Calculated properties

W2I3Br3 [P-62m] by r2SCAN+U+rVV10 => magnetic moment 0.00 μB per atom
plumbous oxide [P6₃/m] by r2SCAN+rVV10 => magnetic moment 0.00 μB per atom
calcium superoxide [I4₁/amd] by DFT (r2SCAN) => magnetic moment 0.00 μB per atom
Gd₄Rh₇Pb₆ [Im-3m] by DFT (r2SCAN) => magnetic moment 1.70 μB per atom
rubidium tetrathiotungstate [Ama2] by r2SCAN+rVV10 => magnetic moment 0.00 μB per atom
ZrSeS₂ [P2₁/m] by r2SCAN+rVV10 => magnetic moment 0.00 μB per atom
BaCdF4 [Cmc21] by r2SCAN0 => magnetic moment 0.00 μB per atom
LiRuSn4 [I4/mcm] by rev-vdW-DF2 => magnetic moment 0.00 μB per atom